Na4Al3Ge3O12I [P-43n]
functional: r²SCAN
G: 25 GPa
elastic modulus (E): 65 GPa

YNb$_3$O$_6$ [P$\bar{6}$2m, no. 189], temperature: 300
functional: r²SCAN
lattice thermal conductivity along the c axis at 300 K (BTE, r2SCAN): 16.17 W/(m·K)

Ti$_4$Al$_7$B$_{24}$ [P6mm, no. 183]
functional: r²SCAN
bulk modulus B$_0$: 210 GPa

CaNiCo$_2$O$_6$ [R$\bar{3}$, no. 148]
functional: r2SCAN+rVV10
formation energy: -1.73 eV per atom